crystal & symmetry & case & theory & remark & calculated band-gap energy [eV] & measured \\
\hline
cubic perovskite cesium calcium chloride & - & biaxially strained by +3% in the (110) plane, cell otherwise fixed & HSEsol & - & 6.27 & - \\
GaAl2As3 & P3m1 & on the lattice of GaAl2P3 & DFT-PBEsol & - & 1.07 & - \\
ScNiP & F-43m & - & DFT-HSE06 & - & 0.90 & - \\
cubic hafnium oxide & Fm-3m & - & HSE06@PBE & - & 5.55 & HfO2 (phase not stated): band gap = 5.8 eV (approximate value) \\
LiNbO3-type manganese titanate & - & - & DFT-PBE & - & 1.02 & - \\
GeSi3 & Cm & +1% uniaxial strain along [100] & HSE06@PBE & - & 1.05 & - \\
In2Si2O7 (indium disilicate) & C2/m & biaxially strained by +2% in the (001) plane, cell otherwise fixed & HSE06@PBE & - & 4.34 & - \\
KLaZr2O6 & Pmm2 & 8 GPa & DFT-PBE & - & 3.26 & - \\
NaMn7O7F & P3m1 & [0001] axis strained uniaxially by -1.6% & DFT-PBE & not the ground state & 0.00 & - \\
CsRbSr2I6 & P4/mmm & 4 GPa & DFT-HSE06 & - & 4.67 & - \\
ZnC2Se2 & Pc & - & PBE+D2 & - & 0.00 & - \\
HgZn3Se2Te2 & Pmm2 & (001) plane strained biaxially by +0.5% & optB88-vdW & - & 0.37 & - \\